Computed values

[r2SCAN] Sc2RhIr intermetallic in P4/mmm: density of states at the Fermi energy = 0.25 per eV per atom